Formula & Space group & Case & Functional & Remark & Result \\
\hline
InGaZnO4 (amorphous, quench rate = 270 K/ps) & - & Ga atom (neighbours O at 1.78, 1.80 and 1.80 Å; nearest metal Ga at 3.17 Å; 2.43 Å from the defect) at an O vacancy (charge +2; the missing O was bonded to 1 In, 1 Ga and 2 Zn; nearest metals In at 2.2 Å, Ga at 2.4 Å, Zn at 2.4 Å, Zn at 2.5 Å and In at 3.6 Å) & LAK on r2SCAN geometries & such values missed their lab check; a learned potential made the glass & ⁷¹Ga NMR quadrupolar coupling parameter C_Q 60.3 MHz; electric field gradient asymmetry parameter 0.20 \\
low-density amorphous form of SiO2 & - & reaction Si-O + HF → Si-F + H-O of one molecule with one Si-O bond, single site chosen for a low-energy product: bond length 1.63 Å, Si under attack with 4 O neighbors, departing O with 2 Si neighbors and a bond angle of 160° & r2SCAN+rVV10 & not checked against measurements; the glass is a bond-switching model & pre-reaction complex (PRC) formation energy from the free gas molecule and the empty glass host -0.45 eV \\
surface reaction SiH(CH3)3_ads → SiH(CH3)2_ads + CH3_ads over Ru(0001) & - & - & RPBE//rev-vdW-DF2 & it probably has a faster way to split & transition-state energy referenced to the vapor-phase reactant 1.89 eV \\
HfO2 (hafnium oxide) & - & recoil event initiated on the oxygen sublattice, monoclinic baddeleyite structure, axes a < b < c, β = 99°, bonded to 4 Hf, 192-atom cell at 0 K, kicked along [0.99 -1 -0.94], 71° from pointing at a bonded neighbour, on a line that passes 0.1 Å from the O atom 3.6 Å ahead, one trajectory after a recoil of 14.3 eV & r2SCAN molecular dynamics & may be off, as a trajectory didn't conserve energy well & time of maximum potential energy 62.9 fs; displacement of the primary knock-on atom from its lattice site at maximum potential energy 3.12 Å; shortest Hf-Hf interatomic distance in the supercell during the trajectory 3.05 Å; minimum Hf–O pair separation r_min attained in the simulation box 1.84 Å; shortest O-O interatomic distance in the supercell during the trajectory 1.43 Å \\
Mo & #229 & freestanding 0.73 nm (111) film, 8 ML thick & RPBE on rescaled r2SCAN geometries & not checked against measurements & per-atom excess energy E_exc vs. bulk (0 K) 0.794 eV per atom; excess energy per unit nominal surface area at 0 K 2.92 J/m^2 \\
t-phase HfO2 (P42/nmc) with 6.25% Al (cation-site basis) and 1.56% compensating O vacancies (O-site basis) & - & epitaxial constraint: polar phase (111), biaxial strain 0%, orientation of lowest energy for this phase, 1 SQS, Hf30Al2O63 & LDA & not checked against measurements; the tetragonal cell is distorted, and is tetragonal only on average & smallest of the three pseudocubic lattice parameters 5.002 Å; middle pseudocubic lattice parameter 5.006 Å; longest pseudocubic axis 5.136 Å \\